Simulation summary

With r2SCAN+rVV10, we obtain for a neutral vacancy on the Sn sublattice (VSn) in Sn4AgCs3 (Pmmn, #59) a total magnetic moment difference (cell with one vacancy minus perfect cell) of 0.00 μ_B.